DFT results

Calculations on tetragonal La2Pd3CuSn4 in P-4m2 with r2SCAN yield a ρλ product along the least favorable axis of 22.0 ×10⁻¹⁶ Ω m².
Calculations on tetragonal Pd9GaSn2 in P4/mmm with r2SCAN yield a bare plasma frequency ω_pl of 3.63 eV, a root-mean-square Fermi velocity of 3.44 ×10⁵ m/s, a product of electrical resistivity ρ and carrier mean free path λ of 14.9 ×10⁻¹⁶ Ω m², a minimum plasma energy ħω_p of 3.58 eV, a ħω_p (max) of 3.65 eV and a product of resistivity and electron mean free path along the most favourable axis of 14.9 ×10⁻¹⁶ Ω m².